W(NtBu)2(NMe2)2 adsorbed on α-quartz SiO2(0001) with 9.7 geminal silanols per nm² (adsorbed without dissociation, 0.70/nm²) was studied in r²SCAN+rVV10 (remark: at best metastable, as a reacted form is lower in r2SCAN+rVV10), where its shortest O-H···N hydrogen bond length, from surface H to acceptor N equals 1.72 angstrom, its largest change in W-N bond length on adsorption equals 0.055 angstrom, its largest change in C-N bond length on adsorption equals 0.018 angstrom and its largest change in C-H bond length on adsorption equals -0.012 angstrom.